GaSnBi₂ (Fm-3m)
functional: LAK
remark: doubtful
mean Fermi velocity ⟨vF⟩: 8.815 10⁵ m/s

CaIn₂Se₄ (P-42m)
functional: HSE06
computed energy band gap: 2.1 eV

ScAl2Ga2N5 (C2)
functional: HSE06
D_calc: 4.434 g/cm³
mean NN distance: 1.936 Å
lattice parameter along the a axis: 4.516 Å
unit-cell parameter b: 22.65 Å
unit-cell edge length c: 4.516 Å
angle β between the conventional lattice vectors a and c: 90.03 deg

YFe2Ge2 (I4/mmm), +2.25% biaxial strain in the (001) plane, other dimensions held
functional: r²SCAN
remark: doubtful: it relaxed to a cell whose proportions differ from the given one's by over 8%
DOS within ~0.2 eV of EF: 0.411 states/eV per atom
spin polarization ratio near the Fermi energy: -30.28 %
maximum local spin moment: 2.792 Bohr magnetons
strain energy: 13.06 meV/atom
average in-plane stress (tensile positive): 5.362 GPa

TiFeNiGa (F-43m)
functional: GGA-PBEsol
remark: not the ground state
D_calc: 7.978 g/cm³
mean NN distance: 2.504 Å
lattice parameter along the a axis: 5.782 Å
Ga-site bond length averaged over the 8 nearest neighbours: 2.504 Å

ordered Hg₀.₅Cd₀.₅S₀.₇₅Se₀.₂₅ (P4/mmm)
functional: MACE-MPA-0 (machine-learned potential)
single-crystal elastic constant C44: 23.62 GPa
Poisson's ratio (Voigt–Reuss–Hill average): 0.335
polycrystalline longitudinal elastic wave velocity vl: 3.594 km/s
vt (polycrystal): 1.790 km/s
Debye temperature derived from elastic moduli: 212.9 K

NbV₇B₈ (C2)
functional: GGA-PBEsol
DOS within ~0.4 eV of EF: 0.354 states/eV per atom

BaCaTiSe₄ (P2₁/m)
functional: HSE06
computed minimum direct band gap: 2.610 eV